* gas-phase reaction InMe2(NHiPr) → InMe2 + NHiPr: a collision-limit estimate on ωB97M(2)//PBE0-D3(BJ) (remark: not checked against measurements) log10 of an upper bound on the high-pressure rate constant in s⁻¹ (200 °C) -13.4, log10 of an upper bound on the high-pressure rate constant in s⁻¹ (300 °C) -7.6, log10 of an upper bound on the high-pressure rate constant in s⁻¹ (400 °C) -3.4
* a-GaZnO (Ga:Zn = 1:5), Zn atom (neighbours O at 1.94, 1.96 and 1.98 Å; nearest metal Ga at 2.80 Å; 1.84 Å from the defect) at an O vacancy (charge +1; the missing O was bonded to 1 Ga and 3 Zn; nearest metals Ga at 1.7 Å, Zn at 1.8 Å, Zn at 2.8 Å, Zn at 2.8 Å and Zn at 3.1 Å): HSE06 on r2SCAN geometries (remark: a learned potential made the glass; this form is never the stable one in HSE06) net s spin on the atom (in its PAW sphere) 0.026 electrons, net p spin on the atom (in its PAW sphere) 0.045 electrons, net d spin on the atom (in its PAW sphere) 0.018 electrons
* NH₂/NH-terminated amorphous Si₃N₄ (4.3 NH₂/nm², 4.3 NH/nm²), reaction [C4H11N]* + MoCl5 → [C4H11N]·MoCl5 at a full inhibitor layer of butylamine (bound by BuNH2 → C4H11N*; 1.7 per nm²), less one molecule per cell,, 1.16 nm² cell: r2SCAN+rVV10 (remark: one patch of a glass that a learned potential made; the slab has a lower form) Bader charge of the reacting Si atom at the transition state 3.09 e, Bader charge of the reacting N atom at the transition state -1.28 e, Bader charge of the reacting Mo atom at the transition state 2.00 e
* amorphous In-Ga-Zn oxide (In:Ga:Zn = 4:2:3), In atom (bonded to 6 O at 2.05 to 2.33 Å), defect-free, quenched sample 2: DFT-r2SCAN (remark: such values missed their lab check, which had only other elements; a learned potential made the glass) quadrupole coupling C_Q of ¹¹⁵In -231 MHz, field-gradient asymmetry η 0.37
* the aqueous cleavage of the Si-O bond of Si(CH3)3-OSiH3 (a cluster model of a low-k organosilicate) by NH2O⁻, 3 further explicit waters, etchant at 1 mol/L, associative path: ωB97M-V/SMD//B3LYP-D4 (remark: this method missed its lab check) electronic energy of the reactant complex relative to the separated reactants -29.3 kJ/mol, electronic energy of the first transition state relative to the separated reactants (Si-O forms) -9.8 kJ/mol, electronic energy of the intermediate relative to the separated reactants (adduct) -23.5 kJ/mol, electronic energy of the second transition state relative to the separated reactants (Si-O breaks) -11.9 kJ/mol, electronic energy of the product complex relative to the separated reactants -47.3 kJ/mol
* surface reaction CH₂CHCHCH₂_ads → CH₂CHCCH₂_ads + H_ads on single-crystal Mo(110): harmonic transition-state theory on optB88-vdW//rev-vdW-DF2 (remark: the same calculation in rev-vdW-DF2 missed its lab check on barriers) log10 of the forward rate constant in s⁻¹ (200 °C) 10.3, log10 of the forward rate constant in s⁻¹ (300 °C) 10.8, log10 of the forward rate constant in s⁻¹ (400 °C) 11.2, log10 of the backward rate constant in s⁻¹ (300 °C, per site at unit coverages) 5.2, log10 of the reaction probability per collision from the gas (300 °C) 0.0
* OH/H-terminated GaN(101̄0) (one OH on each surface Ga, one H on each surface N), band of the antisymmetric Ga-N stretch of NH bonded to three Ga (mixed with the skeletal bend at NH bonded to three Ga; skeletal bend at Ga bonded to three N and O; 11 modes per cell), 1.0 nm² cell: DFT-PBEsol mean length of the stretching bonds 1.946 Å
* corundum (aluminium oxide), ruthenium-for-aluminum substitution, charge -1: DFT-r2SCAN displacement of Ru from the lattice site 0.08 Å
* Cu₃Pd (space group #221), superlattice extrinsic stacking fault on (111), with a shift of 1/3[-1-12] on each of two neighbouring planes: PBEsol on r2SCAN geometries (remark: the same calculation in r2SCAN missed its lab check) fault energy 20.7 mJ/m²
* gas-phase reaction InCl2(OPh) → InCl2 + OPh: CCSD(T)//PBE0-D3(BJ) (remark: not checked against measurements) bond dissociation enthalpy at 298 K 223.2 kJ/mol
* the reaction MoH2(Cp)* → MoH(Cp)* + H* on Si-terminated Mo3Si(110): r2SCAN+rVV10//rev-vdW-DF2 (remark: the same calculation in rev-vdW-DF2 missed its lab check) activation barrier from the adsorbed reactant 0.16 eV
* CaCu5-type LaCu₅, r2SCAN structure: LAK + Boltzmann transport with a constant relaxation time (remark: the same calculation in r2SCAN missed its lab check on Hall coefficients for a constant mean free path; a component's sign depends on the scattering that is assumed; so anisotropic that a polycrystal's value can lie far from the mean) ordinary weak-field Hall coefficient at 295 K (negative if electron-like) (field along a) 0.459 ×10⁻¹⁰ m³/C, ordinary weak-field Hall coefficient at 295 K (negative if electron-like) (field along c) -10.1 ×10⁻¹⁰ m³/C, ordinary weak-field Hall coefficient at 295 K (negative if electron-like) (averaged over directions) -3.05 ×10⁻¹⁰ m³/C
* reaction TiCpCl3* + Al(CH3)3* → Al(CH3)3Cl* + TiCpCl2* on Al-terminated Al3Ti(110): harmonic transition-state theory on r2SCAN+rVV10//rev-vdW-DF2 (remark: the same calculation in rev-vdW-DF2 missed its lab check on barriers; may include the slab's own magnetism; only an estimate, as no saddle converged) log10 of the forward rate constant in s⁻¹ (200 °C, per site at unit coverages) 4.8, log10 of the forward rate constant in s⁻¹ (300 °C, per site at unit coverages) 6.2, log10 of the forward rate constant in s⁻¹ (400 °C, per site at unit coverages) 7.1, log10 of the backward rate constant in s⁻¹ (300 °C, per site at unit coverages) 1.9
* fourth transition state in the aqueous cleavage of the Si-N bond of Si(NH2)2(OH)-NHSiH3 (a cluster model of silicon nitride) by acetic acid, 3 further explicit waters, etchant at 1 mol/L, associative path; at this point: Si-O forms: B3LYP-D4/C-PCM Si-N distance (bond to the leaving group) 1.752 Å, magnitude of the imaginary frequency 88 cm-1, Si-O distance (forming bond) 2.608 Å, angle between the forming bond and the bond to the leaving group 77 degrees
* charge-compensated La/Ce co-doped polar orthorhombic ZrO₂ (Pca2_1) with La on 6.25% and Ce on 3.12% of cation sites and vacancies on 1.56% of O sites, stress-free, one quasi-random Zr29La2CeO63 cell, uniform polarization reversal with oxygen crossing the cation planes, through Pbcm: DFT-PBEsol (remark: the same calculation in r2SCAN+rVV10 missed its lab check; real films switch at far lower fields) intrinsic coercive field from the path's steepest slope (forward) 14.2 MV/cm, intrinsic coercive field from the path's steepest slope (backward) 14.3 MV/cm
* protonation of adsorbed acac by NH₃* to form Hacac* and NH₂* on Co(0001), Hacac: acetylacetone (enol), acac: acetylacetonate: RPBE//rev-vdW-DF2 (remark: not checked against measurements) reaction energy (each species adsorbed separately) 0.73 eV